* lead nickel tungstate (Pb2NiWO6) (No. 12): CHGNet 0.3.0 (machine-learned potential) incompressibility 135 GPa
* intermetallic Sc4PtAu2Ga (No. 166): PET-OMat-S (machine-learned potential) incompressibility 101 GPa